First-principles data

Crystal	Space group	Case	Functional	Remark	Result	experimental value
L12 HfPt3	Pm-3m	-	r2SCAN meta-GGA	without LO-TO splitting	highest-frequency Γ mode without LO–TO splitting 165 cm^-1	-
Y2HfTi3Ir4	C222, No. 21	+1.6% uniaxial strain parallel to [100]	r2SCAN meta-GGA	-	minimum optical phonon frequency ω_min at the Γ point (imaginary modes negative) 63.66 cm^-1	-
V2InN	P63/mmc	-	PBEsol+DMFT	-	theoretical E_gap 0.00 eV	-
δ′-NbN	-	+1.6% strain along [0001], no Poisson relaxation	HSE06 hybrid DFT	-	theoretical E_gap 0.00 eV	unstrained NbN (phase not stated): band gap = 0 eV (a metal, no gap)
MgPbCdZnTe4	P2/m, No. 10	-	r2SCAN meta-GGA	without LO-TO splitting	highest-frequency Γ mode without LO–TO splitting 262 cm^-1	-
LiScAlBiO6	R3, No. 146	+3% strain along [1-100], no Poisson relaxation	r2SCAN meta-GGA	-	theoretical lowest direct bandgap 1.720 eV	-
Hf2ReS3Te3	P3m1	-	rVV10	-	formation enthalpy -0.77 eV per atom	-
PtAu3	P4/mmm, No. 123	-	DFT (PBEsol)	-	Debye temperature from elastic wave velocities 167.5 K	-
Ta3C2	P-3m1	-	DFT (PBEsol)	-	formation enthalpy -0.61 eV per atom	-
AgCu5	P4/mmm, No. 123	+0.75% uniaxial strain parallel to [110]	EAM (force field)	-	minimum optical phonon frequency ω_min at the Γ point (imaginary modes negative) 77.19 cm^-1	-
MgRh2Ga	Fm-3m, No. 225	-	HSE06 hybrid DFT	-	N(E) within ~0.2 eV of EF 0.219 states/eV per atom; average Fermi velocity 10.65 10⁵ m/s	-
HfSn3S6Se2	C2/m	-	AM05	-	conduction-band effective mass 0.44 m0	-
BiTeO	I4/mmm, No. 139	at the lattice parameters of BiSeO	HSE06 hybrid DFT	doubtful	theoretical E_gap 0.22 eV	-
Sc2Se3	Pnma	+4.5% biaxial strain in the (001) plane	HSE06 hybrid DFT	without LO-TO splitting	highest-frequency Γ mode without LO–TO splitting 278 cm^-1	-
Ti2W2C3	C2/m, No. 12	-	r2SCAN meta-GGA	-	theoretical E_gap 0.00 eV	-
K2AgPO4	I-42m, No. 121	-	HSE06 hybrid DFT	-	theoretical E_gap 3.26 eV	-
ScW2B6	P6/mmm, No. 191	-	DFT (PBEsol)	-	B0 299 GPa	-
Co3Si	Pm-3m, No. 221	+0.75% isotropic strain within the (111) plane	r2SCAN meta-GGA	-	magnetic moment 1.14 μB/atom	-
RbMgAgTe2	I-4m2, No. 119	-	DFT (PBEsol)	-	total (electronic + ionic) dielectric constant 11.4	-
Rh3Cd2Sb	P-3m1, No. 164	-	r2SCAN meta-GGA	-	formation enthalpy -0.30 eV per atom	-
MoSi2-type Cr2Al	-	-	optB86b-vdW	-	mean atomic volume 12.4 Å3/atom	-
MgHg2Zn3O6	P3m1, No. 156	-	r2SCAN meta-GGA	-	density 7.403 g/cm³; average distance from each atom to its closest neighbor 1.995 Å; unit-cell edge length a 3.303 Å; lattice parameter c 17.04 Å; avg. NN distance at the O site (4 neighbors) 2.072 Å	-
KAg2PTe4	I-42m, No. 121	-	r2SCAN meta-GGA	-	formation enthalpy -0.26 eV per atom	-
Hf2Ir	I4/mcm, No. 140	-	HSE06 hybrid DFT	-	N(E) within ~0.2 eV of EF 0.658 states/eV per atom	-